Calculated properties

When melt-quenched amorphous HfO2-TiO2-Ta2O5 (molar ratio 82.9:13.5:3.6) is calculated with r2SCAN (remark: a learned potential made the glass), the static dielectric constant ε0 is 19.837. We ran r2SCAN with HSE06's shift on melt-quenched amorphous Se44As29Te27 (remark: a learned potential made the glass; this method failed a lab check: Tauc gap, between like materials) and found that its calculated Eg (Tauc) is 1.105 eV.